Simulation summary

The (010) face of In4AlAs3Sb2 (Cm) (8.7 Å film) was studied in LDA (remark: doubtful: it includes the strain energy of another functional's geometry), where its specific surface energy equals 0.62 J/m^2.

The (010) face of Ag2TeS3 (Cc) (17.0 Å film) was studied in r²SCAN, where its EA equals 3.68 eV.